transition-state theory on HSE06-D3(BJ)//r2SCAN+rVV10 with a ωB97M-V cluster correction gives the reaction O-Ta(NMe2)4* + H2 → O-TaH(NMe2)3* + HNMe2 (co-reactant's ligand exchange; following O-H* + Ta(NMe2)5 → O-Ta(NMe2)4* + HNMe2; the grafted Ta is bonded to one O of the surface) on (101) face of α-cristobalite (SiO₂) bearing 4.9 single silanols (≡Si–OH) per square nanometre (1.63 nm² cell) (remark: r2SCAN+rVV10 missed its lab check on barriers) a log10 of the gas-surface reaction rate per available site (s⁻¹) at a reactant partial pressure of 1 Torr and 100 °C of -10.0, a log10 of the gas-surface reaction rate per available site (s⁻¹) at a reactant partial pressure of 1 Torr and 200 °C of -7.1, a log10 of the gas-surface reaction rate per available site (s⁻¹) at a reactant partial pressure of 1 Torr and 300 °C of -5.3 and a log10 of the gas-surface reaction rate per available site (s⁻¹) at a reactant partial pressure of 1 Torr and 400 °C of -3.9. transition-state theory on RPBE//r2SCAN+rVV10 predicts that the etch step (*Ge)Ge(OH)3 + HF(g) → *GeH + GeF(OH)3(g) (HF breaking the last Ge-Ge back bond; once the site has reacted with 2 H2O) on germanium (100) surface in the 2×1 reconstruction with one hydrogen atom at each end of every dimer (1.28 nm² cell) (remark: r2SCAN+rVV10 missed its lab check on barriers) has a log10 of the forward rate per vacant site (s⁻¹) from the gas at a reactant partial pressure of 1 Torr and 25 °C of -23.2, a log10 of the forward rate per vacant site (s⁻¹) from the gas at a reactant partial pressure of 1 Torr and 250 °C of -12.1, a log10 of the forward rate per vacant site (s⁻¹) from the gas at a reactant partial pressure of 1 Torr and 600 °C of -6.1, a log10 of the forward rate constant (s⁻¹) at 25 °C, starting from the adsorbed reactant of -16.5 and a log10 of the forward rate constant (s⁻¹) at 250 °C, starting from the adsorbed reactant of -3.9. transition-state theory on HSE06-D3(BJ)//r2SCAN+rVV10 with a ωB97M-V cluster correction gives the reaction N-SiH2(NH2)* + NH3 → N-SiH(NH2)2* + H2 (co-reactant's ligand exchange; following N-H* + SiH2(NEt2)2 → N-SiH2(NEt2)* + HNEt2 and then N-SiH2(NEt2)* + NH3 → N-SiH2(NH2)* + HNEt2; the grafted Si is bonded to one NH of the surface) on β-Si₃N₄(0001) terminated with 6.0 NH₂ and 6.0 NH groups per nm² (1.50 nm² cell) (remark: r2SCAN+rVV10 missed its lab check on barriers) a log10 of the gas-surface reaction rate per available site (s⁻¹) at a reactant partial pressure of 1 Torr and 100 °C of -15.0, a log10 of the gas-surface reaction rate per available site (s⁻¹) at a reactant partial pressure of 1 Torr and 200 °C of -11.5, a log10 of the gas-surface reaction rate per available site (s⁻¹) at a reactant partial pressure of 1 Torr and 300 °C of -9.3, a log10 of the gas-surface reaction rate per available site (s⁻¹) at a reactant partial pressure of 1 Torr and 400 °C of -7.7, a log_10 k(100 °C) for barrier crossing by the adsorbed reactant (k in s⁻¹) of -9.7 and a log_10 k(200 °C) for barrier crossing by the adsorbed reactant (k in s⁻¹) of -5.3. transition-state theory on rev-vdW-DF2//r2SCAN+rVV10 predicts that the etch step (*Si)2SiF2 + Br2(g) → (*Si)SiBrF2 + *SiBr (Br2 breaking the Si-Si back bond; once the site has reacted with 1 F2) on silicon (100) surface in the 2×1 reconstruction with one fluorine atom at each end of every dimer (1.18 nm² cell) (remark: r2SCAN+rVV10 missed its lab check on barriers; a lower path may exist) has a log10 of the forward rate per vacant site (s⁻¹) from the gas at a reactant partial pressure of 1 Torr and 25 °C of -3.7, a log10 of the forward rate per vacant site (s⁻¹) from the gas at a reactant partial pressure of 1 Torr and 250 °C of -1.3, a log10 of the forward rate per vacant site (s⁻¹) from the gas at a reactant partial pressure of 1 Torr and 600 °C of 0.1, a log10 of the forward rate constant (s⁻¹) at 25 °C, starting from the adsorbed reactant of 3.3, a log10 of the forward rate constant (s⁻¹) at 250 °C, starting from the adsorbed reactant of 7.0 and a log10 of the forward rate constant (s⁻¹) at 600 °C, starting from the adsorbed reactant of 9.0. transition-state theory on r2SCAN+rVV10 predicts that the reaction NH2* + H2O2 → OOH* + NH3 (surface group's replacement) on (NH₂ + H)/GaN(101̄0) at a coverage of one NH₂ on each surface Ga and one H on each surface N (0.99 nm² cell) (remark: not checked against measurements) has a log10 of the gas-surface reaction rate per available site (s⁻¹) at a reactant partial pressure of 1 Torr and 100 °C of 1.0, a log10 of the gas-surface reaction rate per available site (s⁻¹) at a reactant partial pressure of 1 Torr and 200 °C of 0.9, a log10 of the gas-surface reaction rate per available site (s⁻¹) at a reactant partial pressure of 1 Torr and 300 °C of 0.8, a log10 of the gas-surface reaction rate per available site (s⁻¹) at a reactant partial pressure of 1 Torr and 400 °C of 0.8, a log_10 k(100 °C) for barrier crossing by the adsorbed reactant (k in s⁻¹) of 1.4 and a log_10 k(200 °C) for barrier crossing by the adsorbed reactant (k in s⁻¹) of 3.7.